| formula | space group | system | functional | remark | result |
|---|---|---|---|---|---|
| monoclinic ZrO$_{2}$ | P2$_{1}$/c | Ag$_\text{Zr}$, +2 charge state, S = 1/2, symmetry close to C1 | r2SCAN on HSE06 geometries | a lower, rearranged state exists | net spin on all the Ag atoms 0.00 electrons; net spin on all the O atoms 1.04 electrons; net spin on all the Zr atoms -0.04 electrons |
| antiferrodistortive SrTiO$_{3}$ | - | Ag$_\text{Ti}$, 0 charge state, S = 1/2, symmetry close to C1 | r2SCAN on HSE06 geometries | this charge is never the stable one; some of the distortion may be the host's own | net spin on all the Ag atoms 0.36 electrons; net spin on all the O atoms 0.58 electrons; net spin on all the Sr atoms -0.01 electrons; net spin on all the Ti atoms 0.07 electrons |
| C | Fd-3m | Ag on C's site, charge -1, spin 1, about C3v symmetry | DFT-HSE06 | - | net spin on all the Ag atoms 0.41 electrons; net spin on all the C atoms 1.59 electrons |
| zinc-blende SiGe | F-43m | Ag on Si's site, an ordered alloy, charge 0, spin 1/2, about Cs symmetry | r2SCAN on HSE06 geometries | not the lowest state that a search found; not HSE06's ground state; may be spin-contaminated; sensitive to the k-mesh | net spin on all the Ag atoms 0.13 electrons; net spin on all the Ge atoms 0.60 electrons; net spin on all the Si atoms 0.27 electrons |